We ran DFT-PBEsol on a neutral O vacancy (site 2 of 2) in SrCaTi2O6 (I-42m) (40-atom cell) (remark: doubtful: the moment doesn't fit the electron count, so bands are partly filled on this k-mesh) and found that its computed width of the largest electronic gap close to EF is 2.445 eV and its computed E_LUMO − E_HOMO is 0.000 eV. We ran DFT (LDA) on the (001) AuAl surface (Pnma, No. 62) (9.4 Å film) and found that its vacuum work function is 4.5 eV.